DFT results

Within PET-MAD-S 1.6 (machine-learned potential), LiC2HO2 [#2] (+3% uniaxial strain parallel to [100]) is found to have a strain-induced change in total energy of 1.036 meV atom⁻¹ and a uniaxial tensile stress (negative in compression) of 1.104 GPa. Within DFT (r2SCAN), ordered Cd0.6Zn0.4Te [#44] is found to have a formation energy per atom of -0.56 eV atom⁻¹. SrCaRh2Sn2 [#74] was studied in r2SCAN+D3(BJ)-ATM, where its volume per atom equals 24.2 Å^3/atom. Ra4SrO5 [#87] was studied in DFT-PBEsol, where its lowest Γ-point phonon frequency excluding acoustic modes (imaginary reported as negative) equals -75.55 cm-1, its average high-frequency dielectric constant equals 4.380, its isotropically averaged refractive index n(λ → ∞) equals 2.093 and its Δn (n_e − n_o) equals 0.009.